Simulation summary

* N on O's site with added F near the interface of amorphous SiO2 on amorphous InGaZnO4, 3.0 Å into the amorphous InGaZnO4 from interface 1: TASK (remark: one site in one model; the glass itself may hold the carrier; includes a wider rearrangement of the stack; an unsure charge correction; its depth differs with its charge; the same calculation in HSE06 missed its lab check) (+4/-2) charge transition level above the a-InGaZnO₄ VBM 1.68 eV